First-principles data

At the r2SCAN level, Mn4Ni15Sb (P4/mmm) shows a mean atomic volume of 11 Å3/atom. At the r2SCAN level, the (30-1) surface of LaY3S6 (P21/m) shows an E_vac − E_VBM of 6.2 eV.